{"formula": "Zr4CoPd", "sg": "P4/mcc", "case": "(101) surface, 4.1 Å film", "xc": "DFT (r2SCAN)", "E_vac − E_F [eV]": 3.53}
{"formula": "(10-10) In2Pd4Ti3 surface", "sg": "P-3m1, no. 164", "case": "7.7 Å film", "xc": "MS-B86bl", "E_vac − E_F [eV]": 4.09}
{"formula": "V5P3", "sg": "P63/mcm", "case": "neutral V vacancy (8-fold site), 32-atom cell, P-rich", "xc": "DFT (PBEsol)", "defect formation energy [eV]": -0.15}
{"formula": "Co2La6Rh", "sg": "P-31m, no. 162", "case": "zirconium substituting for lanthanum, 1 in 18", "xc": "HSEsol", "density of states N(E) averaged over approximately E_F ± 0.4 eV [states/eV per atom]": 0.740}
{"formula": "(11-20) AlCaHSi surface", "sg": "P3m1, no. 156", "case": "10.3 Å film", "xc": "DFT (LDA)", "remark": "doubtful: it includes the strain energy of another functional's geometry", "surface energy [J/m2]": 1.14}
{"formula": "Nb2Se6Ti", "case": "arsenic substituting for selenium (next to 1 Nb and 2 Ti) in a sheet, 1 in 18", "xc": "hybrid DFT (HSE06)", "density of states N(E) averaged over approximately E_F ± 0.4 eV [states/eV per atom]": 0.339}
{"formula": "As2Sc6SeTe3", "sg": "P-1, no. 2", "case": "chlorine substituting for tellurium (site 1 of 2), 1 in 9", "xc": "DFT (LDA)", "density of states N(E) averaged over approximately E_F ± 0.4 eV [states/eV per atom]": 0.543}
{"formula": "N2Si", "sg": "Pa-3, no. 205", "case": "rhodium substituting for silicon, 1 in 16", "xc": "r²SCAN+rVV10", "computed maximum bandgap in the neighbourhood of the Fermi energy [eV]": 3.627, "computed energy separation between the highest filled and lowest empty states [eV]": 0.308}